[ωB97X-D3(BJ)] gaseous Y(NH2)(NEtMe)2⁻, doublet, anion of: amidobis(ethylmethylamido)yttrium: shortest central atom–ligand distance d(Y–N) = 2.195 Å, longest Y–N distance from the central atom to a ligand = 2.210 Å, smallest N–Y–N bond angle = 107 degrees, largest N–Y–N bond angle = 110 degrees